{"formula": "bare tetragonal W2N(001), of the β-Mo2N type", "case": "ordered monolayer of the amine C8H19N (R-NH2 → RNH2*, R = octyl), 3.64 molecules per nm², 2 per cell", "xc": "optB88-vdW on rev-vdW-DF2 geometries", "remark": "not checked against measurements; the uncoated surface has a lower, rebuilt form", "reaction energy per molecule relative to the uncoated surface and gas-phase molecules (negative = favorable) [eV]": -2.24}
{"formula": "6-layer stack of BN in Ab Bc Ca Bc Ca Bc stacking", "case": "stacking listed bottom to top, anions in uppercase", "xc": "LDA", "remark": "not checked against measurements; the LDA lacks long-range dispersion", "areal binding energy per interlayer interface [meV Å⁻²]": 10.29}
{"formula": "bare Ru(0001)", "case": "band of the C-H stretch of CH3 bonded to N (the lower in wavenumber of 2 such; 2 modes per cell) at the reacting site before the step NMe2* → NMe* + CH3* (earlier: NMe2 is adsorbed alone), 1.0 nm² cell", "xc": "rev-vdW-DF2", "mean bond length ⟨r⟩ of the stretching bonds [Å]": 1.121}
{"formula": "surface reaction RhCl(CO)2(ads) + B(ads) → Rh(CO)2(ads) + BCl(ads) on Rh(211) bearing 10.3 preadsorbed B per nm²", "case": "slab cell with a surface area of 1.07 nm²", "xc": "harmonic transition-state theory on RPBE//rev-vdW-DF2", "remark": "it may split as it lands; the surface itself rearranges; may be too fast, as any rise to the separated fragments isn't counted", "common logarithm of the rate constant of the forward reaction in s⁻¹ per site, at 200 °C and unit coverages": 4.5, "common logarithm of the rate constant of the forward reaction in s⁻¹ per site, at 300 °C and unit coverages": 6.0, "common logarithm of the rate constant of the forward reaction in s⁻¹ per site, at 400 °C and unit coverages": 7.1}